Simulation summary

compound  space group  functional  result
MoIrSi  P-62m  LDA  electronic density of states near the Fermi level (within about 0.2 eV) 0.893 states/eV per atom
tetragonal V2PdAg  P4/mmm  HSE06  electronic density of states near the Fermi level (within about 0.2 eV) 0.667 states/eV per atom; mean Fermi velocity ⟨v_F⟩ 3.991 10⁵ m/s; Hill-averaged shear modulus G_H 79.80 GPa; VRH Young's modulus 209.4 GPa; stiffness matrix element C11 249.2 GPa; stiffness matrix element C12 203.9 GPa
trigonal CaMgCd2Al2  P-3m1  PBEsol  electronic density of states near the Fermi level (within about 0.2 eV) 0.408 states/eV per atom
tetragonal Ba2CdIn7  P-4m2  rSCAN  electronic density of states near the Fermi level (within about 0.2 eV) 0.322 states/eV per atom